Compound	Method	Remark	Result
Hf0.81Lu0.19O1.905 glass	DFT-r2SCAN	a learned potential made the glass	zero-frequency dielectric constant 18.2
Zn0.7Si0.3Ox glass	r²SCAN+rVV10	a learned potential made the glass	gravimetric density 4.355 g/cm³; elastic modulus (E) 81.7 GPa; mean coordination of the cations 4.15; average bond length 1.878 Å; ΔE_form -2.12 eV per atom